First-principles data

compound; method; remark; reaction energy (each species adsorbed separately) [eV]
the reaction SiCl3* → SiCl2* + Cl* on Mo(111); r2SCAN+rVV10//rev-vdW-DF2; not checked against measurements; -0.73
cyclo[C(CH(CH3)2)CH(O)CHC(CH2)CHCH]* → cyclo[C(C(CH3)2)CH(O)CHC(CH2)CHCH]* + H* on Ru(0001); r2SCAN+rVV10//rev-vdW-DF2; not checked against measurements; -0.10